With ωB97X-D3(BJ), we obtain for the pre-reactive complex for the protonolysis reaction PtCl2(CO)2 + CH3CH2OH → Pt(CH3CH2O)Cl(CO)2 + HCl in the gas phase (singlet) a distance between the Pt and Cl atoms whose bond is broken in the reaction of 2.30 Å, a Mayer bond index of the Pt-Cl bond that the reaction cleaves of 0.78, a distance between the H and O atoms whose bond is broken in the reaction of 0.97 Å, a Mayer bond index of the H-O bond that the reaction cleaves of 0.95, a r_Pt–O (bond formed during the reaction) of 3.24 Å and a Mayer bond order of the Pt–O bond formed in the reaction of 0.06.